{"formula": "W(110) with 3.5×10¹⁴ cm⁻² F adsorbed on the terrace", "case": "etch step *WOF2 + *F → WOF3(g) (the W is an adatom, and takes F from the terrace), simulation cell with a 1.13 nm² cross-section parallel to the surface", "xc": "transition-state theory on rev-vdW-DF2//r²SCAN+rVV10", "remark": "not checked against measurements; a higher saddle may lie on the way; the products lie above the transition state", "log10 of the rate constant for crossing the barrier (in s⁻¹) at 25 °C": -0.1, "log10 of the rate constant for crossing the barrier (in s⁻¹) at 250 °C": 5.5, "log10 of the rate constant for crossing the barrier (in s⁻¹) at 600 °C": 8.5}
{"formula": "ethylenediamine-promoted Si–O bond hydrolysis of the SiO2 cluster model Si(OSiH3)2(OH)-OSiH3 in water", "case": "3 added explicit waters, c(etchant) = 1 mol/L, along the associative path", "xc": "ωB97M-V/SMD//B3LYP-D4", "remark": "this method missed its lab check", "G(reactant complex) − G(separated reactants) at 25 °C [kJ/mol]": 1.8, "G(TS1) − G(separated reactants) for Si–O bond formation with H transfer at 25 °C [kJ/mol]": 48.1, "ΔG(INT1, adduct) at 25 °C relative to separated reactants [kJ/mol]": 38.6, "relative Gibbs energy of the adduct INT2 (25 °C, separated reactants as zero) [kJ/mol]": 15.2, "ΔG‡ for Si-O bond cleavage via TS3 measured from the separated reactants at 25 °C [kJ/mol]": 46.3, "product-complex free energy at 25 °C, referenced to the free reactants [kJ/mol]": 7.4}
{"formula": "the gas-phase dissociative electron attachment e⁻ + HfF3(OH) → HfF3⁻ + OH", "xc": "B2GP-PLYP-D3(BJ)//ωB97X-D3(BJ)", "remark": "not checked against measurements", "thermochemical reaction threshold ΔE(0 K) [eV]": 4.57}
{"formula": "amorphous InGaZnO4 of low density (5.24 g/cm³)", "case": "In atom (neighbours O at 2.06, 2.13, 2.28, 2.32 and 2.48 Å; H at 1.80 Å; nearest metal Ga at 3.01 Å; 1.8 Å from the defect) at interstitial H (charge -1; as H on metal; nearest metals In at 1.8 Å, Zn at 2.7 Å, Zn at 2.7 Å, Ga at 2.9 Å and Ga at 3.3 Å)", "xc": "LAK ΔSCF on r²SCAN geometries", "remark": "not checked against measurements; a learned potential made the glass; usually not the lowest form at this charge; without the cell's charged background, about 0.2 eV higher per unit of positive charge", "ΔEB(In 3d) with respect to the pristine-film In average [eV]": -0.45}